Computed values

exit-channel complex of the gas-phase TiBr4 + Zn(C2H5)2 → Ti(C2H5)Br3 + Zn(C2H5)Br ligand exchange, S = 0 by ωB97X-D3(BJ) → order of the additional bromine-zinc bond between the two reacting species from Mayer analysis 0.55, Hirshfeld group charge Q of the atoms originating from the first reactant -0.25 e